Hf0.25Zr0.75O2:Ba (Pca2₁, 6.25% cation-site substitution, 3.12% of O sites vacant for charge balance), no applied stress, one SQS realization with cell contents Zr23Hf7Ba2O62
functional: DFT-PBEsol
remark: not checked against measurements
mean optical permittivity: 5.35

polar orthorhombic Hf0.5Zr0.5O2 with C substituting for 6.25% of the cations, no applied stress, one SQS realization with cell contents Hf15Zr15C2O64
functional: DFT-PBEsol
remark: not checked against measurements
mean optical permittivity: 5.15

polar orthorhombic (Pca21) ZrO2 with Nb on 12.5% of the cation sites and compensating vacancies on 3.12% of the cation sites, stress-free, one quasi-random Zr27Nb4O64 cell
functional: DFT-PBEsol
remark: not checked against measurements
mean optical permittivity: 5.66

Hf0.5Zr0.5O2 in the tetragonal P42/nmc phase with 12.5% gallium and 12.5% niobium substitution on the cation sublattice, no applied stress, one SQS realization with cell contents Hf12Zr12Ga4Nb4O64
functional: DFT-HSE06
remark: not checked against measurements; the tetragonal cell is distorted, and is tetragonal only on average
mean optical permittivity: 4.58

Al-doped t-HfO2 (P42/nmc, 12.5% cation substitution, 3.12% of O sites vacant for charge compensation, dopants filling successive cation planes normal to the polar-phase c axis), no external stress, supercell composition Hf28Al4O62
functional: DFT-PBEsol
remark: not checked against measurements; the tetragonal cell is distorted, and is tetragonal only on average
mean optical permittivity: 4.81

t-Hf0.5Zr0.5O2 (space group P42/nmc) with uncompensated vacancies on 1.56% of the O sublattice, epitaxially strained to the (001) plane of the polar phase at -2% biaxial strain, in its own lowest-energy orientation, single Hf16Zr16O63 SQS
functional: r2SCAN+rVV10
remark: not checked against measurements
mean optical permittivity: 5.12

polar orthorhombic (Pca21) Hf0.5Zr0.5O2 with Gd on 3.12% of the cation sites, Ga on 3.12% of the cation sites and compensating vacancies on 1.56% of the O sites, stress-free, one quasi-random Hf15Zr15GdGaO63 cell
functional: r2SCAN+rVV10
remark: not checked against measurements
mean optical permittivity: 4.84

tetragonal (P42/nmc) Hf0.5Zr0.5O2, clamped to the polar phase's (101) plane at -2% biaxial strain, in its own lowest orientation, one quasi-random Hf16Zr16O64 cell
functional: DFT (LDA)
remark: not checked against measurements
mean optical permittivity: 5.41

polar orthorhombic HfO2 with Ce substituting for 6.25% of the cations, no applied stress, one SQS realization with cell contents Hf30Ce2O64
functional: DFT-HSE06
remark: not checked against measurements
mean optical permittivity: 4.49

Zn-doped, O-deficient tetragonal ZrO2 (P42/nmc) with Zn on 3.12% of cation sites and compensating vacancies on 1.56% of O sites, epitaxially strained to the (111) plane of the polar phase at -2% biaxial strain, in its own lowest-energy orientation, single Zr31ZnO63 SQS
functional: DFT-PBEsol
remark: not checked against measurements
mean optical permittivity: 5.50

HfO2:Eu (Pca2₁, 12.5% cation-site substitution, 3.12% of O sites vacant for charge balance), no applied stress, one SQS realization with cell contents Hf28Eu4O62
functional: DFT-PBEsol
remark: not checked against measurements
mean optical permittivity: 5.01

polar o-HfO2 co-doped on the cation sublattice with Ga (12.5%) and Nb (12.5%), no applied stress, one SQS realization with cell contents Hf24Ga4Nb4O64
functional: DFT (LDA)
remark: not checked against measurements
mean optical permittivity: 5.38

Lu-doped, O-deficient tetragonal HfO2 (P42/nmc) with Lu on 18.8% of cation sites and compensating vacancies on 4.69% of O sites, no applied stress, one SQS realization with cell contents Hf26Lu6O61
functional: DFT-HSE06
remark: not checked against measurements; the tetragonal cell is distorted, and is tetragonal only on average; nearer to cubic than to tetragonal
mean optical permittivity: 4.30

HfO2:Ni (Pca2₁, 6.25% cation-site substitution, 3.12% of O sites vacant for charge balance), no applied stress, one SQS realization with cell contents Hf30Ni2O62
functional: r2SCAN+rVV10
remark: not checked against measurements
mean optical permittivity: 4.70

tetragonal (P42/nmc) HfO2 with Zr on 75% of the cation sites, with the dopants filling adjacent cation planes in turn, normal to the polar phase's b axis, stress-free, Zr24Hf8O64 cell
functional: DFT-r2SCAN
remark: not checked against measurements
mean optical permittivity: 4.99

tetragonal (P42/nmc) HfO2 with Ti on 6.25% of the cation sites, clamped to the polar phase's (001) plane at -2% biaxial strain, in its own lowest orientation, one quasi-random Hf30Ti2O64 cell
functional: DFT (LDA)
remark: not checked against measurements; the tetragonal cell is distorted, and is tetragonal only on average
mean optical permittivity: 5.24

Ca-doped, O-deficient tetragonal Hf0.5Zr0.5O2 (P42/nmc) with Ca on 3.12% of cation sites and compensating vacancies on 1.56% of O sites, epitaxially strained to the (001) plane of the polar phase at -1% biaxial strain, in its own lowest-energy orientation, single Zr16Hf15CaO63 SQS
functional: DFT-PBEsol
remark: not checked against measurements
mean optical permittivity: 5.32

tetragonal (P42/nmc) ZrO2 with La on 3.12% of the cation sites, Ga on 3.12% of the cation sites and compensating vacancies on 1.56% of the O sites, stress-free, one quasi-random Zr30LaGaO63 cell
functional: DFT-r2SCAN
remark: not checked against measurements
mean optical permittivity: 5.00

m-HfO2 (space group P21/c) with substitutional Al at 6.25% of cation sites and F at 3.12% of anion sites, no applied stress, one SQS realization with cell contents Hf30Al2O62F2
functional: r2SCAN+rVV10
remark: not checked against measurements
mean optical permittivity: 4.44

tetragonal (P42/nmc) Hf0.5Zr0.5O2 with Ca on 6.25% of the cation sites and compensating vacancies on 3.12% of the O sites, clamped to the polar phase's (111) plane at 0% biaxial strain, in its own lowest orientation, one quasi-random Hf15Zr15Ca2O62 cell
functional: DFT-PBEsol
remark: not checked against measurements; the tetragonal cell is distorted, and is tetragonal only on average
mean optical permittivity: 5.21

monoclinic (P21/c) HfO2 with Mn on 6.25% of the cation sites and compensating vacancies on 3.12% of the O sites, stress-free, one quasi-random Hf30Mn2O62 cell
functional: DFT-HSE06
remark: not checked against measurements
mean optical permittivity: 4.20

polar orthorhombic (Pca21) ZrO2 with Te on 3.12% of the cation sites, stress-free, one quasi-random Zr31TeO64 cell
functional: DFT-PBEsol
remark: not checked against measurements
mean optical permittivity: 5.61

Ce-substituted Hf0.5Zr0.5O2 with the tetragonal P42/nmc structure and an Ce cation fraction of 6.25%, epitaxially strained to the (111) plane of the polar phase at +3% biaxial strain, in its own lowest-energy orientation, single Hf15Zr15Ce2O64 SQS
functional: r2SCAN+rVV10
remark: not checked against measurements; the tetragonal cell is distorted, and is tetragonal only on average
mean optical permittivity: 5.01

monoclinic (P21/c) ZrO2 with Yb on 12.5% of the cation sites and compensating vacancies on 3.12% of the O sites, stress-free, one quasi-random Zr28Yb4O62 cell
functional: DFT-PBEsol
remark: not checked against measurements
mean optical permittivity: 5.11